First-principles data

Q: What does GGA-PBEsol give for rock-salt TiC (Fm-3m) (-0.5% uniaxial strain along [111])?
A: The ρλ figure of merit for c-axis transport is 22.30 10⁻¹⁶ Ω m², the elastic strain energy is 0.323 meV per atom and the uniaxial stress σ (positive in tension) is -2.078 GPa.